Compound & System & Theory & Remark & Surface-normal component of the infrared intensity per cell [km/mol] \\
\hline
low-cristobalite SiO2(101) (single-silanol coverage: 4.9 nm⁻²) & band of the Hf-O stretch of O bonded to Hf (one mode per cell) at the reacting site after the step O-HfCl3* + O → O-HfOCl2* + Cl (earlier: HfCl4 binds at O-H and loses Cl as HCl), supercell cross-section 1.6 nm² & r2SCAN+rVV10 & not checked against measurements; the product may have lower forms & 7.4 \\